Calculated properties

Formula; System; Functional; Remark; Result
Zr2Al2O7 (amorphous); reaction Al-O + H2O → Al-OH + H-O of one molecule with one Al-O bond, at a 1.81 Å scissile bond chosen as representative, where the attacked aluminum has 5 O ligands and the leaving oxygen binds 1 Al and 2 Zr at 112° and 133° to the bond; r²SCAN+rVV10; "barely checked against measurements; a learned potential made the glass; other bonds change too; probably about 0.2 eV too low, to judge by coupled cluster on molecules; the search is unsure in glasses with a metal; the attacked bond doesn't fully break; a higher saddle may lie on the way"; transition-state energy relative to the gas-phase molecule and pristine glass 1.09 eV
clean NiAl(110) slab; "F atom (bonded to Mo; F-Mo 1.85 Å) of intact adsorbed MoF6, surface concentration Γ = 1.08 nm⁻²"; PBEsol ΔSCF on r²SCAN+rVV10 geometries; "its lab check passed, but had no case like this; partly dissociated, with a bond stretched by over 18%"; F 1s core-level binding energy (CLBE, Fermi-level reference, aligned to one measured peak) 683.99 eV
bare (0001) face of ruthenium; "reaction SiMe2(nBu)(NMe2) → C8H20NSi* + H* (by C-H scission; SiMe2(nBu)(NMe2) = butyl(dimethylamino)dimethylsilane), surface cell area 1.01 nm²"; r²SCAN+rVV10; crowded by its periodic images; "d_TS(C–H) of the bond cleaved in the reaction 1.45 angstrom; lower bound on the saddle-point imaginary frequency 876 1/cm; zero-point vibrational energy (ZPVE) correction to the transition-state energy vs separated reactants -0.18 eV"
α-cristobalite SiO2(101) slab bearing 4.9 single silanols (≡Si-OH) per square nanometer of surface; band of the umbrella of SiH3 bonded to O (one mode per cell) at the reacting site before the step O-SiH3* + H2O → O-SiH2(OH)* + H2 (earlier: SiH3(NiPr2) binds at O-H and loses NiPr2 as HNiPr2), 1.6 nm² surface cell; PBEsol; "not checked against measurements; rough, from few k-points"; in-plane infrared intensity I_x + I_y per cell 33 km/mol